DFT results

Compound & Space group & Case & Functional & Remark & Result \\
\hline
kyawthuite (BiSbO$_4$) & - & - & Kwant, on bands from HSE06 with spin-orbit coupling & or less, for an indirect gap, without phonons & tunneling current density at 0.3 V reverse bias -6 log₁₀ of A/cm² \\
Ca3 O6 U1 & No. 148 & - & Kwant, on bands from HSE06 with spin-orbit coupling & or less & tunneling current density at 0.3 V reverse bias -6 log₁₀ of A/cm² \\
inverse spinel Zn2SnO4 & Imma & plane: (1 0 0), donors: 5, acceptors: 5, bias: 0.3, permittivity: 2.8 & Kwant, on bands from HSE06 with spin-orbit coupling & with a chosen permittivity of 2.8 & tunneling current density at 0.3 V reverse bias -0.4 log₁₀ of A/cm²; tunnelling resistance at zero bias 2.4 log₁₀ of Ω cm²; tunnel diode peak current density J$_P$ -4.5 log₁₀ of A/cm² \\
Cs2PbO2 & P-1 & - & Kwant, on bands from HSE06 with spin-orbit coupling & - & tunneling current density at 0.3 V reverse bias -3.8 log₁₀ of A/cm² \\
Bi1 S6 Sb3 & No. 11 & plane: (0 0 1), donors: 5, acceptors: 5, bias: 0.3, permittivity: 12 & Kwant, on bands from HSE06 with spin-orbit coupling & with a chosen permittivity of 12 & tunneling current density at 0.3 V reverse bias -0.16 log₁₀ of A/cm² \\